Within PBEsol, V2Fe [C2/c] (on the lattice of Mn2Fe) (remark: without LO-TO splitting) is found to have a highest phonon wavenumber at q = 0 (without LO–TO splitting) of 398 cm^-1.
Within rVV10, trigonal Bi4Sb2S3 [P-3m1] is found to have a volume of 29.7 Å3/atom.
monoclinic Zn2HgCd3Te3Se3 [Cm] was studied in PBEsol, where its v_t (polycrystal) equals 1.689 km/s and its Debye temperature (elastic) equals 183.6 K.
Within PBEsol, ScZr3C [Pm-3m] (on the lattice of ScZr3O) is found to have a ħω_p (directional average) of 3.841 eV and a ⟨ρλ⟩ (orientational average) of 12.22 10⁻¹⁶ Ω m².
Within r2SCAN, hexagonal Au2ZrMg [P63/mmc] is found to have a formation energy of -0.60 eV atom⁻¹.
tetragonal lithium oxide [P42/mnm] (biaxial ε_∥ = -3.6%, (110) plane) was studied in LDA, where its calculated band gap equals 3.24 eV. Experimentally, unstrained Li2O (Fm-3m) has a band gap of 8.0 eV (single crystal).
Within r2SCAN, tetragonal ScLaP [I4/mmm] is found to have a calculated band gap of 0.00 eV.
cubic IrTlCs2Cl6 [Fm-3m] was studied in MACE-MPA-0 (machine-learned potential) (remark: without LO-TO splitting), where its highest phonon wavenumber at q = 0 (without LO–TO splitting) equals 307 cm^-1.
Within HSE06, tetragonal indium bismuthide [P4/nmm] (shear strain of +2.25% between the [100] and [001] directions) (remark: doubtful) is found to have a density of states within about 0.2 eV of the Fermi energy of 0.209 states/eV per atom.
SnGeHfO6 [P312] was studied in MACE-MPA-0+D3(BJ) (machine-learned potential) (remark: without LO-TO splitting), where its highest phonon wavenumber at q = 0 (without LO–TO splitting) equals 707 cm^-1.
FeGa2S4 [P-42m] was studied in HSE06 (remark: not the ground state), where its calculated band gap equals 2.38 eV.
Within r2SCAN, rhombohedral Ga2ZnCa [R-3m] is found to have a basal-plane resistivity scaling figure of merit (ρ_0λ) of 14.02 10⁻¹⁶ Ω m² and a product of resistivity and electron mean free path along the c direction of 17.73 10⁻¹⁶ Ω m².
Within HSEsol+SOC, hexagonal CuPd3 [P63/mmc] (remark: without LO-TO splitting) is found to have a highest phonon wavenumber at q = 0 (without LO–TO splitting) of 247 cm^-1.
Within r2SCAN, rhombohedral Hf2NSe [R3m] is found to have a formation energy of -1.43 eV atom⁻¹.
Within r2SCAN, tetragonal KRb2CsH4 [P4/mmm] is found to have an average electron effective mass of 0.53 m_0.
monoclinic Pb2Ge3C [Cm] (P = 4 GPa) was studied in r²SCAN+rVV10+SOC, where its density of states within about 0.2 eV of the Fermi energy equals 0.089 states/eV per atom.